Calculated properties

DFT (r2SCAN) run on MnVF₆ (space group R3̄, rhombohedral) finished: DOS near EF (about ±0.2 eV) = 0.499 states/eV per atom, spin polarization near EF = 100 %, largest local magnetic moment (spin contribution) = 4.162 μB
DFT (r2SCAN) run on AgIrCu (space group P4/nmm, tetragonal) finished: product of resistivity and electron mean free path along the c direction = 23.86 10⁻¹⁶ Ω m²
optB88-vdW run on Sc2PC (space group R-3m) finished: DOS near EF (about ±0.2 eV) = 0.316 states/eV per atom, average Fermi velocity = 6.104 10⁵ m/s
DFT (PBEsol) run on Cu2ZnZrSe4 (space group I-42m), +4.5% shear strain between [001] and [100] finished: softest optical mode frequency at q = 0 (negative if unstable) = 39.81 cm⁻¹